Computed values

Mn1 P4 Rh1 (P2/m)
functional: LDA
remark: without LO-TO splitting
top zone-centre optical mode: 471 cm⁻¹